DFT results

Crystal & Symmetry & Theory & DOS within ~0.4 eV of E$_F$ [states/eV per atom] & Highest Gamma-point phonon wavenumber of the calculated cell [cm⁻¹] & ΔH$_{mix}$ relative to BaCuSb (P63/mmc) and SrCuSb (P63/mmc) [meV atom⁻¹] \\
\hline
BaSrCu2Sb2 & Imm2 & DFT (r2SCAN) & 0.166 & 182.2 & 9.597 \\